DFT results

At the DD-r2SCANH level, SrScAgSSe2 in Cmcm shows a calculated VBM–CBM gap of 2.0 eV.
At the HSEsol level, the (10-10) surface plane of Ca4Mg3 in R-3 (d_slab = 8.6 Å) shows a calculated VBM–CBM gap of 0.0 eV.
At the DFT-HSE06 level, Cs2P3 in Fmmm shows a calculated VBM–CBM gap of 1.5 eV.
At the DFT-r2SCAN level, Sc4Hf4Bi3As in I4mm shows a calculated VBM–CBM gap of 0.0 eV.
According to HSE12, the (100) surface plane of Mg2MnSe3 in Imm2 (d_slab = 6.3 Å) (remark: not the ground state) has a calculated VBM–CBM gap of 3.3 eV.
At the DFT-HSE06 level, Ru4Ni3 in C2/m shows a calculated VBM–CBM gap of 0.0 eV.
According to vdW-DF2, a (100)-oriented film of SrPd2InSn (approximately 9 Å thick, indexed in the ordered unit cell, with Pb on the outermost Sn sites) has a calculated VBM–CBM gap of 0.0 eV.
According to DFT-PBEsol, the (001) surface plane of Cs2CaF4 in I4/mmm (d_slab = 7.4 Å) has a calculated VBM–CBM gap of 5.4 eV.